CsSnBr3 (P4/mbm) by r²SCAN+rVV10 => mean Bader charge (Cs) 0.88 e, mean Bader charge (Sn) 1.18 e, mean Bader charge (Br) -0.69 e
YBi₁₅O₂₄ (Pm) by r2SCAN meta-GGA => mean Bader charge (Y) 2.23 e, mean Bader charge (Bi) 1.87 e, mean Bader charge (O) -1.26 e
CuRhO₂ (P6₃/mmc) by r2SCAN meta-GGA => mean Bader charge (Cu) 0.61 e, mean Bader charge (Rh) 1.36 e, mean Bader charge (O) -0.99 e
Nb₁₂Au₃Al (Pmmm) by r2SCAN meta-GGA => mean Bader charge (Nb) 0.46 e, mean Bader charge (Au) -1.78 e, mean Bader charge (Al) -0.11 e
Y₂MgRh₄Ga₃ (P4̄m2) by r2SCAN meta-GGA => mean Bader charge (Y) 1.81 e, mean Bader charge (Mg) 1.51 e, mean Bader charge (Rh) -1.35 e, mean Bader charge (Ga) 0.08 e
Cs₃PaNp₂S₆ (C2/m) by r²SCAN+rVV10 => mean Bader charge (Cs) 0.75 e, mean Bader charge (Pa) 2.14 e, mean Bader charge (Np) 1.81 e, mean Bader charge (S) -1.34 e
BaAu₂Sn₂ (P4/nmm) by r2SCAN meta-GGA => mean Bader charge (Ba) 1.32 e, mean Bader charge (Au) -0.97 e, mean Bader charge (Sn) 0.31 e
V₃Rh₆Ga (P2₁/m) by r2SCAN meta-GGA => mean Bader charge (V) 1.19 e, mean Bader charge (Rh) -0.68 e, mean Bader charge (Ga) 0.54 e
MgIn₅Ga (P4/mmm) by r2SCAN meta-GGA => mean Bader charge (Mg) 1.43 e, mean Bader charge (In) -0.24 e, mean Bader charge (Ga) -0.21 e
SrScIn₄O₈ (R3m) by r2SCAN meta-GGA => mean Bader charge (Sr) 1.59 e, mean Bader charge (Sc) 2.11 e, mean Bader charge (In) 1.78 e, mean Bader charge (O) -1.35 e
Cs₃SrCd₂F₉ (P3̄m1) by r2SCAN meta-GGA => mean Bader charge (Cs) 0.91 e, mean Bader charge (Sr) 1.69 e, mean Bader charge (Cd) 1.49 e, mean Bader charge (F) -0.82 e
BaMo(PO₄)₂ (P3̄) by r²SCAN+U => mean Bader charge (Ba) 1.71 e, mean Bader charge (Mo) 2.52 e, mean Bader charge (P) 3.88 e, mean Bader charge (O) -1.50 e